Computed values

crystal; space group; case; functional; remark; result
Y2Pt3AuAl4; P-4m2, no. 115; -; r2SCAN+rVV10; -; near-Fermi-level density of states (DOS, window half-width ≈ 0.4 eV) 0.534 states/eV per atom
Cs2CuMnCl6; I4/mmm, no. 139; neutral Cl monovacancy (next to 1 Mn), cell size N_atoms = 30; r2SCAN; doubtful; net magnetic moment of the simulation cell (spin only) 13 μB
Y3Pt; Pnma, no. 62; -; PBEsol; -; E_f -0.69 eV atom⁻¹
CoNiCu2; R-3m; -; PBEsol; -; "near-Fermi-level density of states (DOS, window half-width ≈ 0.2 eV) 0.932 states/eV per atom; average electron speed at the Fermi level 3.150 10⁵ m/s; near-EF spin polarization -53.39 %; Voigt–Reuss–Hill shear modulus 83.79 GPa; E_Hill 220.6 GPa; elastic stiffness c11 354.2 GPa"